Calculated properties

When europium sulfide (Fm-3m, cubic) is calculated with DFT-PBEsol, the net magnetic moment μ is 3.45 μ_B/atom. When it is measured, the saturation moment per atom is 3.4 μB.